DFT results

| formula | symmetry | theory | no(589 nm) | refractive index along the c axis at 589 nm |
|---|---|---|---|---|
| LaHO | P4/nmm | r2SCAN shifted to the HSE06 gap | 2.12 | 2.10 |